{"compound": "dried amorphous SiO2 surface with strained, exposed Si and a free OH density of 1.4 nm⁻²", "system": "F atom (bonded to Si of the surface) of reacted WF6 (split into F5W (on O) and F (on Si)), 0.69 nm⁻² coverage", "method": "HSE06 ΔSCF on r2SCAN+rVV10 geometries", "remark": "not checked against measurements; one small patch, and a learned potential made the glass; the surface is metastable, as it has a lower form; other products may be lower", "ΔBE(F 1s) vs. F bonded to W in WF6(g) [eV]": -0.85}